Calculated properties

- Mg5NiAg4 (space group P4/mmm, no. 123): DFT-r2SCAN wavelength (dip in reflectance) 610 nm, reflectance (dip in reflectance) 66 %
- NaNpTaO6 (space group P-31c, no. 163): DFT-HSE06 calculated band gap 3.57 eV